solid Ga2(C12H18N2O2)(Me)4 (C12H18N2O2 has SMILES CC([O-])=CC(C)=NCCN=C(C)C=C(C)[O-]), molecular crystal, space group P-1, 1 formula unit per primitive cell, hypothetical packing copied from the Al analogue
functional: rev-vdW-DF2
⟨Ga–O⟩: 1.950 Å
⟨Ga–N⟩: 2.005 Å
⟨Ga–C⟩: 1.978 Å
min. intermol. C-H dist.: 2.69 Å
min. intermol. O-H dist.: 2.47 Å
closest intermolecular H···H contact: 2.29 Å